AcGe2 (#191) was studied in r²SCAN+rVV10, where its compression modulus equals 65 GPa.

IrOsVZn (#216) was studied in DFT-r2SCAN, where its compression modulus equals 282 GPa.

In2N7P3 (#113) was studied in DFT-r2SCAN, where its compression modulus equals 196 GPa.

BaSSc2Se2Te (#63) was studied in DFT-r2SCAN, where its compression modulus equals 57 GPa.